With r²SCAN, we obtain for the Σ41 (443)[1-10] symmetric tilt grain boundary in bcc Mo a nearest-neighbour Mo–Mo spacing (minimum) of 2.38 Å.